First-principles data

When the etch step (*O)2SiF2 + H(g) → (*O)SiHF2 + *O• (H• breaking the Si-O back bond, from the Si side; once the site has reacted with 1 HF) on OH-terminated amorphous SiO₂ (4.1 OH nm⁻²) (at a site with one Si that starts bonded to F at 1.57, F at 1.58, O at 1.60 and O at 1.61 Å, whose 1.61 Å bond breaks, 1.45 nm² cell) is calculated with HSE06-D3(BJ)//r2SCAN+rVV10 (remark: this method missed its lab check on barriers; a lower path may exist; one patch of a glass that a learned potential made; one site of one small amorphous model; semilocal DFT tends to lower or remove radicals' barriers; the saddle may be that of another motion; the surface is metastable, as it has a lower form), the intrinsic activation barrier (referenced to the adsorbed reactants) is 2.55 eV, the relative TS energy (separated reactants = 0) is 2.52 eV, the energy barrier for the reverse reaction is 0.65 eV and the effective barrier (largest energy rise from an earlier to a later state along the pathway) is 2.55 eV. When the reaction N-H* + Cu(dmap)2 → N-Cu(dmap)* + Hdmap (first ligand exchange; dmap = 1-dimethylamino-2-propoxo) on beta-Si₃N₄ (0001) surface, 6.0 NH₂/nm² + 6.0 NH/nm² (1.50 nm² cell) is calculated with transition-state theory on HSE06-D3(BJ)//r2SCAN+rVV10 (remark: r2SCAN+rVV10 missed its lab check on barriers; the products lie above the transition state), the lg(k/s⁻¹), adsorbed state → TS, at 100 °C is 2.0, the lg(k/s⁻¹), adsorbed state → TS, at 200 °C is 4.3, the lg(k/s⁻¹), adsorbed state → TS, at 300 °C is 5.7 and the lg(k/s⁻¹), adsorbed state → TS, at 400 °C is 6.8. When a defect pair of a Ca substitutional on Hf and Li at an interstitial site in monoclinic hafnium(IV) oxide [#14] (charge 0, spin 1/2, about C1 symmetry, nucleus: Hf with 7 O at 2.04 to 2.24 Å, 3.43 Å from the atom with the most spin) is calculated with r2SCAN on HSE06 geometries (remark: this charge is never the stable one), the integrated spin magnetization in the atom's Voronoi volume is -0.004 electrons. When a defect pair of a Ge substitutional on Al and a S substitutional on N in aluminium nitride (AlN) (charge +1, spin 1/2, about Cs symmetry, nucleus: Al with 4 N at 1.88 to 1.92 Å, 2.67 Å from the atom with the most spin, mean of 2 alike) is calculated with r2SCAN on HSE06 geometries (remark: this charge is never the stable one), the ²⁷Al CQ is -2.64 MHz and the integrated spin magnetization in the atom's Voronoi volume is 0.042 electrons. When a C atom (bonded to O and Mo, and to O of the surface) of intact adsorbed Mo(CO)6 on pristine (010) facet of β-phase Ga₂O₃ (coverage 0.73 per nm²) is calculated with PBEsol ΔSCF on r2SCAN+rVV10 geometries (remark: its lab check passed, but had no case like this; the surface is metastable, as it has a lower form; less sure, as electrons probably drifted into a level that the hole pulls down), the C 1s core ionization energy (relative to the vacuum level of the surface with no adsorbate, calibrated using one experimental peak) is 293.78 eV. We ran r2SCAN meta-GGA on an O atom (bonded to 1 In and 2 Ga at 1.83 to 2.17 Å) in amorphous In-Ga oxide (In:Ga = 1:2) (defect-free, quenched sample 7) (remark: such values missed their lab check; a learned potential made the glass; the sign means little, as η is near 1) and found that its C_Q(¹⁷O) is 4.98 MHz and its quadrupolar asymmetry is 0.96. We ran HSE06 on r2SCAN geometries on an H atom (neighbours In at 1.80 Å (which has 4 O), In at 2.04 Å (3 O); nearest O at 2.82 and 2.86 Å) at an O vacancy holding one H (charge 0; as H on metal; the missing O was bonded to 4 In; nearest metals In at 2.2 Å, In at 2.3 Å, In at 2.6 Å, In at 2.7 Å and Ga at 3.6 Å) in amorphous InGaZnO4 of low density (5.53 g/cm³) (remark: a learned potential made the glass; this form is never the stable one in HSE06) and found that its spin-up minus spin-down s-electron count in the atomic PAW sphere is 0.005 electrons. We ran G0W0@ωB97X-D3(BJ)//ωB97X-D3(BJ) on gaseous Ta(NtBu)H (name: (tert-butylimido)hydridotantalum) (remark: not checked against measurements; a ground state's spin is unsure; spin-contaminated; lacks the spin-orbit correction) and found that its binding energy of the occupied level numbered 7 from the HOMO, degenerate sets counted once is 13.9 eV, its binding energy of the occupied level numbered 8 from the HOMO, degenerate sets counted once is 15.2 eV, its binding energy of the occupied level numbered 9 from the HOMO, degenerate sets counted once is 15.4 eV, its binding energy of the occupied level numbered 10 from the HOMO, degenerate sets counted once is 17.6 eV, its binding energy of the occupied level numbered 11 from the HOMO, degenerate sets counted once is 22.3 eV and its binding energy of the occupied level numbered 12 from the HOMO, degenerate sets counted once is 22.7 eV. We ran PBEsol on HSE06 geometries on a defect pair of a N substitutional on O and the Y vacancy in cubic yttrium sesquioxide [#206] (charge +1, spin 1/2, on the Y site with 6 O at a mean 2.28 Å, about C1 symmetry, nucleus: Y with 6 O at 2.22 to 2.43 Å, 3.62 Å from the atom with the most spin) and found that its integrated spin magnetization in the atom's Voronoi volume is 0.005 electrons. We ran r2SCAN meta-GGA on a defect pair of a C substitutional on O and a Sr substitutional on Hf in ordered Hf₀.₅Zr₀.₅O₂ [#7] (polar orthorhombic phase, Hf and Zr in alternate (001) planes, charge -2, on the O site with 2 Hf at 2.12 to 2.24 Å and 2 Zr at 2.15 to 2.26 Å) and found that its Q_Zr (Bader, single atom at r = 2.8 Å from the defect centre) is 2.55 e, its Q_O (Bader, single atom at r = 3.0 Å from the defect centre) is -1.35 e, its Q_O (Bader, single atom at r = 3.1 Å from the defect centre) is -1.32 e, its average net Bader charge of 2 oxygen atoms at a distance of 3.2 Å from the defect centre is -1.31 e, its Q_O (Bader, single atom at r = 3.3 Å from the defect centre) is -1.34 e and its Q_O (Bader, single atom at r = 3.7 Å from the defect centre) is -1.31 e. When vacancy-assisted Rh migration in zirconium(IV) carbide (ZrC) [#225] (on Zr's site, paired with a vacancy of Zr) is calculated with RPBE on r2SCAN geometries (remark: not checked against measurements; a lower path may be missing; activation energies built on it missed their lab check), the activation energy for migration in three dimensions is 5.43 eV and the energy of the highest solute–vacancy exchange transition state above the lowest-energy solute–vacancy pair is 4.98 eV. We ran r2SCAN+rVV10 on rescaled rev-vdW-DF2 geometries on inward diffusion of F at the Mo(111) surface (the most weakly bound atom of an adsorbed layer of 5.8 F atoms/nm² (3 per cell), with the others left on the surface, from its most stable site on the surface to that up to 2.15 Å deep) (remark: not checked against measurements; metastable, as a structure with another adatom moved lies lower; a lower route may have been missed) and found that its ZPE-uncorrected overall barrier is 5.93 eV. When the ligand transfer O* + PCl3 → O-PCl2* + Cl*, which hands Cl to a top Zr atom (originally bonded to 6 O) on bare m-ZrO₂(1̄11) surface (1.33 nm² cell) is calculated with HSE06-D3(BJ)//r2SCAN+rVV10 (remark: not checked against measurements; a higher saddle may lie on the way; a lower path may exist; other bonds change too; the saddle may be that of another motion), the ΔE‡ relative to the adsorbed state is 1.39 eV, the transition-state energy vs. reactants at infinite separation is 0.15 eV, the ETS − E_intermediate for the reverse step is 3.38 eV and the overall activation energy, taken as the largest climb from any state to a later one is 1.39 eV. We ran r2SCAN+rVV10 on the polar Pca2₁ phase of HfO₂ with 6.25 cat.% La and 6.25 cat.% Ta (clamped to the polar phase's (001) plane at 0% biaxial strain, in its own lowest orientation, one quasi-random Hf28La2Ta2O64 cell) (remark: not checked against measurements) and found that its energy relative to the polar orthorhombic Pca2_1 film is 0.0 meV per formula unit. We ran r2SCAN meta-GGA on Co diffusion along the coincidence-site-lattice interface between Ru(0001) and Ti-terminated TiN(111) (matched at 16:13 surface cells, rotated by 13.9°, TiN strained by 0.3% and 0.3%) (remark: this method missed its lab check; an idealized interface) and found that its diffusion activation energy along [21̄1̄0], including any defect formation is 4.13 eV, its diffusion activation energy along [011̄0], including any defect formation is 4.13 eV, its activation energy in the easiest direction minus the bulk value is -0.67 eV and its difference between grain-boundary and bulk activation energies plus segregation energy (lowest-barrier direction) is -1.12 eV. When In(OH)₂(H₂O)–SbH₂ + H₃O⁺(aq) (In–Sb acid hydrolysis, InSb cluster model) (3 further explicit waters, etchant at 1 mol/L, hydrolysis) is calculated with LC-ωPBE-D3(BJ)/SMD//B3LYP-D4 (remark: this method missed its lab check; the change with temperature is unreliable; the metal has fewer neighbors than in many solids, so may react far more easily than its film; the metal may hold too few waters; ωB97M-V's barriers on metals are below measured ones), the log10(k_Eyring/s⁻¹) per bond at 80 °C with 1 mol/L etchant is -4.4 and the log10(k_Eyring/s⁻¹) per bond at 160 °C with 1 mol/L etchant is -1.6. When a defect pair of a N substitutional on O and a P substitutional on Si in zircon (ZrSiO₄) (charge -2) is calculated with r2SCAN meta-GGA (remark: such values missed their lab check, which had only other elements), the initial-state Zr 3d BE shift vs. pristine bulk (one atom, 2.7 Å from defect center) is -1.34 eV, the initial-state Zr 3d BE shift vs. pristine bulk (one atom, 2.9 Å from defect center) is -1.03 eV, the initial-state Zr 3d BE shift vs. pristine bulk (one atom, 3.4 Å from defect center) is -0.54 eV and the initial-state Zr 3d BE shift vs. pristine bulk (one atom, 4.2 Å from defect center) is -1.40 eV. When the reaction IrO(EtCp)* → IrO* + (EtCp)* on Ir(100) is calculated with optB88-vdW//rev-vdW-DF2 (remark: the same calculation in rev-vdW-DF2 missed its lab check; an adsorbate's ring lies on the surface, and has nearly left its metal), the transition-state energy relative to the adsorbed reactant is 0.32 eV. When one impact of a neutral 25 eV F atom on free monolayer of h-BN (incident along the normal, on a line that passes 0.71 Å from B at the top and 0.73 Å from N at the top, slab at 0 K, depths below the host's highest atom, negative above it) is calculated with r2SCAN molecular dynamics (remark: one trajectory, not a mean), the ΔPE at 49.5 fs is 16.11 eV, the ΔPE at 76.5 fs is 12.13 eV, the ΔPE at 134.2 fs is 13.07 eV, the ΔPE at 226.3 fs is 11.38 eV, the ΔPE at 303.9 fs is 5.83 eV and the ΔPE at 416.8 fs is 6.96 eV. We ran r2SCAN meta-GGA on C at the coincidence interface of Cu(111) with C-terminated 3C-SiC(-1-1-1) (one solute atom per 0.72 nm², matched at 13:9 surface cells, rotated by 13.9°, SiC strained by -1.4% and -1.4%) (remark: this method missed its lab check; an idealized interface, with no sites tried inside the SiC) and found that its Rice-Wang change in cleavage work per impurity atom (negative when embrittling), impurity left on the Cu side of the cleaved interface is 0.02 eV and its solute-induced change in work of separation, with the solute on the Cu side after fracture is 0.00 J/m2. When Ru(Me-amd)2(CO)2 adsorbed on Ru(0001) precovered with 23.9 B per nm² (1.59 nm² cell, Me-amd: N,N'-dimethylacetamidinate) is calculated with rev-vdW-DF2 (remark: the surface itself rearranges; the search may have missed a lower arrangement of the layer), the shortest interfacial N–B bond, adsorbate N to surface B is 1.54 Å, the shortest interfacial C–B bond, adsorbate C to surface B is 1.63 Å, the shortest interfacial O–B bond, adsorbate O to surface B is 1.42 Å, the r_max(Ru–N), adsorbate-internal bonds is 2.31 Å, the r_max(C–N), adsorbate-internal bonds is 1.48 Å and the largest C-C bond length inside the adsorbate is 1.50 Å. When the reaction W-O + NH3 → W-NH2 + H-O of one molecule with one W-O bond in WO₃ in the amorphous state (at one 1.93 Å bond picked as typical, with the attacked W bonded to 6 O, and the leaving O to 2 W at an angle of 109° to the bond) is calculated with transition-state theory on r2SCAN+rVV10 (remark: not checked against measurements; a learned potential made the glass; its cells are open ones, with large voids; the search is unsure in glasses with a metal; the attacked bond doesn't fully break; no tunnelling or back reaction), the base-10 logarithm of the unimolecular rate constant in s⁻¹ for reaction of the pre-reactive complex at 400 °C is 3.4, the log10 of the reaction rate per bond in s⁻¹ at 400 °C, in equilibrium with the gas at 1 bar is 0.6, the base-10 logarithm of the unimolecular rate constant in s⁻¹ for reaction of the pre-reactive complex at 900 °C is 7.5 and the log10 of the reaction rate per bond in s⁻¹ at 900 °C, in equilibrium with the gas at 1 bar is 2.6. We ran ωB97X-D3(BJ) on the insertion channel of the gas-phase GeH₂ + SiH(CH₃)₃ reaction leading to CH₃GeH₂SiH(CH₃)CH₃ and found that its Si–C distance in the product (broken bond) is 3.55 Å, its MBO of the broken Si–C bond in the product is 0.00, its d(Si–Ge) of the new bond in the product is 2.37 Å, its Mayer bond order of the product's new silicon–germanium bond is 0.95, its d(Ge–C) of the new bond in the product is 1.96 Å and its Mayer bond order of the product's new germanium–carbon bond is 1.06. We ran r2SCAN meta-GGA on substitutional P on Si sites at the MoSi₂(110)/TaN(0001) interface (tetragonal MoSi₂, Ta-terminated WC-type TaN) (substituting on the most compressed Si site, one solute atom per 0.71 nm², matched at 4:9 surface cells, rotated by 0.1°, TaN strained by 2.8% and 2.5%) (remark: not checked against measurements; an idealized interface, with no sites tried inside the TaN) and found that its solute binding energy relative to a substitutional site in bulk MoSi₂, negative if bound is 0.02 eV. We ran HSE06 on r2SCAN geometries on an In atom (bonded to 6 O at 2.16 to 2.33 Å) in amorphous InZnO_x (In/Zn = 2/1) (defect-free, quenched sample 4) (remark: such values missed their lab check, which had only other elements; a learned potential made the glass) and found that its QCC C_Q for In-115 is -74 MHz. We ran r2SCAN+rVV10 on r2SCAN geometries on interstitial La in amorphous Si₄O₅N₂ (mean over cells' lowest sites) (remark: not checked against measurements; a learned potential made the glass) and found that its transition level (+3/+1) above Ev is 0.90 eV and its donor level (+1/0) above Ev is 3.51 eV. When the reaction cyclo[C(CHCH₃)CHCHCHCH]* → cyclo[C(CHCH₂)CHCHCHCH]* + H* on Al-terminated NiAl(100) is calculated with rev-vdW-DF2 (remark: the barrier may be too low, as DFT didn't follow the whole path), the dTS(C-H), breaking bond is 1.73 Å, the abs(ν_imag) at the TS, rigid slab is 452 cm⁻¹, the net charge on the adsorbate at the saddle point (Bader partitioning) is -2.73 e and the ΔZPE‡ (forward) is -0.17 eV. When a defect pair of antisite Ga on the As sublattice and a S substitutional on As in gallium monoarsenide (GaAs) (charge +1, spin 1, about Cs symmetry, nucleus: S with 4 Ga at 2.44 to 2.50 Å, part of the defect, 4.03 Å from the atom with the most spin) is calculated with HSE06 hybrid DFT (remark: the ground state is unsure; the isotropic part lacks core polarization), the smallest-magnitude principal component of A(³³S) is -0.46 MHz, the principal component of A(³³S) with the second-largest magnitude is -1.02 MHz and the ³³S HFC tensor principal component (largest in magnitude) is -1.08 MHz. We ran LAK on r2SCAN geometries on an In atom (neighbours O at 2.16, 2.20, 2.21, 2.24, 2.32 and 2.34 Å; nearest metal Ga at 3.06 Å; 2.68 Å from the defect) at an O vacancy with one H 3.7 Å away (charge 0; as H on metal; the missing O was bonded to 1 In and 2 Ga; the metals nearest to the vacant site are In at 1.7 Å, Ga at 1.8 Å, In at 2.7 Å, Ga at 2.8 Å and Ga at 3.2 Å) in a-InGaZnO (In:Ga:Zn = 1:2:1) (remark: not checked against measurements; a learned potential made the glass; it may ionize in a larger cell; the isotropic part lacks core polarization; this form is never the stable one in HSE06) and found that its ¹¹⁵In isotropic hyperfine coupling constant is 125 MHz, its principal ¹¹⁵In hyperfine coupling constant of least magnitude is 124 MHz, its principal value of A(¹¹⁵In) with the second-largest magnitude is 125 MHz and its principal value of A(¹¹⁵In) with the largest magnitude is 126 MHz. We ran r2SCAN meta-GGA on a Ga atom (neighbours O at 1.85, 1.86, 1.92 and 2.00 Å; nearest metal In at 3.15 Å; 2.06 Å from the defect) at an O vacancy (charge +1; the missing O was bonded to 3 Ga; nearest metals Ga at 1.8 Å, Ga at 2.1 Å, Ga at 3.0 Å, Zn at 3.1 Å and Ga at 3.5 Å) in a-InGaZnO (In:Ga:Zn = 1:4:1) (remark: a learned potential made the glass; this form is never the stable one in HSE06) and found that its spin-up minus spin-down s-electron count in the atomic PAW sphere is 0.012 electrons, its np↑ − np↓ within the atomic PAW sphere is 0.010 electrons and its d-orbital spin population in the atom's PAW sphere is 0.007 electrons. We ran RPBE on a single Al adatom on V(110) (remark: the same calculation in r2SCAN+rVV10 missed its lab check on barriers; the slab's magnetism may be an artefact) and found that its minimum activation energy for surface diffusion by hopping is 0.088 eV. When Si on Zn's site with added H (charge +3; 3.7 Å into the amorphous InGaZn4O7 from the interface; nearest its centre are H at 1.4 Å, Si at 1.4 Å and O at 1.6 Å) in a stack of all-amorphous HfO₂-on-InGaZn₄O₇ stack is calculated with PBEsol on HSE06 geometries (remark: atoms' shifts narrowly missed their lab check; one small model of the interface; includes a wider rearrangement of the stack), the initial-state In 3d binding energy shift due to the defect, for a single atom 2.8 Å from the defect centre is 0.55 eV, the initial-state Zn 2p binding energy shift due to the defect, for a single atom 2.9 Å from the defect centre is 0.32 eV, the initial-state O 1s binding energy shift due to the defect, for a single atom 3.0 Å from the defect centre is 1.17 eV, the initial-state O 1s binding energy shift due to the defect, for a single atom 3.3 Å from the defect centre is 0.33 eV, the initial-state Ga 2p binding energy shift due to the defect, for a single atom 3.4 Å from the defect centre is 0.63 eV and the initial-state Zn 2p binding energy shift due to the defect, for a single atom 3.5 Å from the defect centre is 0.58 eV.